First-principles data

Calculations on La2PdPtGe2N2 [P-4m2, tetragonal] with PET-OMat-S (machine-learned potential) yield an E_mix (ref. LaPdGeN and LaPtGeN, both P4/nmm) of -4.152 meV atom⁻¹.